Q: What does RPBE on r2SCAN geometries give for amorphous Ta$_{40}$W$_{35}$Si$_{25}$ with one Ta atom replaced by Rh (averaged over sites) (remark: not checked against measurements; a learned potential made the glass; only 2 sites gave a value; sites were chosen for an easy hop of the host's atom)?
A: The binding energy to a neighbouring Ta vacancy (positive if they attract) is 0.01 eV, the barrier to hop into a neighbouring Ta vacancy is 0.80 eV and the activation energy of the vacancy hop relative to Ta's own (barrier difference less binding) is -0.04 eV.